Calculated properties

hybrid DFT (HSE06) run on C1 Sn7 (Pmm2), -0.75% axial strain in the [001] direction finished: lowest optical phonon at the zone centre (negative if imaginary) = 37.02 cm⁻¹
BEEF-vdW run on O2 S3 Sb2 Sr2 (C2/m) finished: formation energy = -1.6 eV/atom
PET-OMat-S (machine-learned potential) run on In5 N4 P1 (R3m) (remark: without LO-TO splitting) finished: highest zone-center phonon frequency = 534 cm-1
HISS+SOC run on Al1 As5 B1 Ga3 (R3m), fixed Ga3AlBP5 cell finished: computed smallest direct gap = 1.316 eV
PET-OMat-S (machine-learned potential) run on Fe5 S4 (I4/m) finished: lowest optical phonon at the zone centre (negative if imaginary) = 118.1 cm⁻¹
GAM run on Cu1 Ni1 Sb2 (P-3m1) finished: density of states within about 0.2 eV of the Fermi level = 0.363 states/eV per atom, mean Fermi velocity = 7.430 10⁵ m/s
r2SCAN+D3(BJ) run on ZnIn2ZrN4 (I-4) finished: volume = 14 Å³/atom
MACE-MPA-0 (machine-learned potential) run on Cs3 Li3 P2 (R-3m) finished: bulk modulus = 18 GPa